Calculated properties

crystal & space group & functional & incompressibility [GPa] \\
\hline
intermetallic Ni$_{3}$Ga$_{2}$Sn$_{2}$ & C2/m & PET-OMat-S (machine-learned potential) & 90 \\
Na$_{2}$Li$_{4}$CdCl$_{8}$ (sodium lithium cadmium chloride) & I4/mmm & SevenNet-0+D3(BJ) (machine-learned potential) & 30 \\
intermetallic Fe$_{2}$Co$_{3}$Ni$_{3}$ & P4mm & EAM (force field) & 160 \\
Al$_{2}$As$_{3}$GaIn$_{3}$P$_{3}$ & P31m & PET-OMat-S (machine-learned potential) & 60 \\
NiPb3P4 & I-42m & PBE & 53 \\
AlAsGaSb & P3m1 & PBE & 55 \\
Al$_{3}$Ga$_{2}$InN$_{5}$P & Cm & PET-MAD-S 1.6 (machine-learned potential) & 157 \\
InAl$_{3}$C$_{3}$ (indium aluminum carbide) & P$\bar{6}$m2 & MACE-MPA-0 (machine-learned potential) & 138 \\
Sc2BiSbSe4Te2 & Cm & PET-OMat-S+D3(BJ) (machine-learned potential) & 44 \\
GeO$_{8}$SiSn$_{2}$ & Imm2 & r²SCAN+D3(BJ)-ATM & 229 \\
In3GaAlP5 & Imm2 & SevenNet-0 (machine-learned potential) & 65 \\
In$_{2}$GaAlAs$_{4}$ (indium gallium aluminum arsenide) & Pmm2 & PBE & 54 \\
Hg2TeSe & P-4m2 & PBEsol & 46 \\
WMo$_{3}$S$_{8}$ (tungsten molybdenum sulfide) & Pm & SevenNet-l3i5+D3(BJ) (machine-learned potential) & 67 \\
W4Mo3 & I4/mmm & EAM (force field) & 292 \\
Mg$_{4}$N$_{8}$SiSn$_{3}$ & R3m & PET-OMAD-S (machine-learned potential) & 128 \\